At the r2SCAN+U+rVV10 level, Br₆K₄Mn (space group R3̄c) shows a K_0 of 19 GPa.
At the r²SCAN level, CaN₃Zr₂ (space group Immm) shows a K_0 of 148 GPa.
At the r²SCAN level, Bi₂F₄O (space group C2/c) shows a K_0 of 54 GPa.
According to r²SCAN, HfPt₂Ti (space group Amm2) has a K_0 of 187 GPa.